{"compound": "Cs2PtBr6", "system": "thin (110)-oriented layer, about 8 Å thick (on the ordered crystal's own axes), with I for the outermost Br", "method": "HSE06@PBE", "calculated band gap [eV]": 1.81}
{"compound": "TiCo", "space_group": "Pm-3m", "system": "zirconium-for-titanium substitution (Zr_{Ti}), 1 in 16", "method": "PBEsol", "density of states within about 0.4 eV of the Fermi level [states/eV per atom]": 1.069, "spin polarisation near the Fermi level [%]": 12.47, "net spin moment of the cell [μB]": 10.49, "largest spin moment on one atom [μB]": 0.687}
{"compound": "rutile MgF2", "system": "neutral missing magnesium atom (v_{Mg}), 24-atom cell", "method": "r2SCAN", "remark": "doubtful", "net spin moment of the cell [μB]": 2, "largest spin moment on one atom [μB]": 0.419}
{"compound": "Ni2Si(110) surface", "space_group": "Fm-3m", "system": "5.6 Å film", "method": "r2SCAN", "density of states within about 0.2 eV of the Fermi level [states/eV per atom]": 0.353}
{"compound": "GaAlAsSb", "space_group": "Pmm2", "system": "cadmium-for-gallium substitution (Cd_{Ga}), 1 in 8", "method": "r2SCAN", "remark": "doubtful", "substitution energy [eV]": 0.82}
{"compound": "FeNiB2", "space_group": "Pmn2_1", "method": "PBEsol", "remark": "doubtful", "density of states within about 0.2 eV of the Fermi level [states/eV per atom]": 0.286}
{"compound": "pyrite-type MgTe2", "space_group": "Pa-3", "system": "I substituting for Te, 1 in 16", "method": "r2SCAN", "net spin moment of the cell [μB]": 1, "largest spin moment on one atom [μB]": 0.390}
{"compound": "C40 CrSi2(0001) surface", "space_group": "P6_222", "system": "8.4 Å film", "method": "r2SCAN", "surface energy [J/m2]": 2.00}
{"compound": "HfNb2VC4(11-20) surface", "space_group": "R3m", "system": "7.9 Å film", "method": "r2SCAN", "work function [eV]": 3.65}
{"compound": "InGa3Al2Sb6", "space_group": "P3m1", "system": "neutral Sb vacancy (site 5 of 6), 36-atom cell", "method": "r2SCAN", "mean outward shift of the defect site's first shell of neighbours [Å]": -0.516, "largest shift of a host atom [Å]": 0.834}
{"compound": "ordered CdSe0.25S0.75", "space_group": "P-43m", "method": "MACE-MPA-0 (machine-learned potential)", "highest zone-centre vibration of the computed cell [cm⁻¹]": 250.9, "energy of mixing from CdSe and CdS in the F-43m structure [meV/atom]": 3.616}
{"compound": "Mg2SSe", "space_group": "P-4m2", "method": "HSE06@PBE", "calculated widest gap near the Fermi level [eV]": 3.666, "calculated gap between filled and empty levels [eV]": 3.666}
{"compound": "InAs", "system": "aluminum-for-indium substitution (Al_{In}), 1 in 16", "method": "PBE", "substitution energy [eV]": -0.39}
{"compound": "CrB4(110) surface", "space_group": "Immm", "system": "4.8 Å film", "method": "r²SCAN+rVV10", "remark": "doubtful", "work function [eV]": 5.29}
{"compound": "PbHgTe2", "space_group": "R3m", "system": "sheet, 1 layer", "method": "HSE06@PBE", "calculated smallest direct gap [eV]": 1.109}
{"compound": "Ga2Al3PSb4", "space_group": "R3m", "system": "(11-20) surface, 4.2 Å film", "method": "PBEsol", "calculated smallest direct gap [eV]": 1.456}